low-density a-InGaZnO4 model with ρ = 5.53 g·cm⁻³, O atom (neighbours Ga at 1.83 Å (which has 4 O), In at 2.13 Å (5 O), In at 2.13 Å (5 O)), pristine structure from quench run 4, 1 eV line broadening, absolute energy scale set by the measured peak of ZnO / r2SCAN with a full core hole (remark: not checked against measurements; a learned potential made the glass) / O K-edge XAS peak cross-section (1st of 3 peaks): 1.09 Mb / absolute height of the 2nd of 3 peaks in the oxygen K-edge absorption spectrum: 0.95 Mb / O K-edge XANES peak cross-section (peak 3 of 3): 0.38 Mb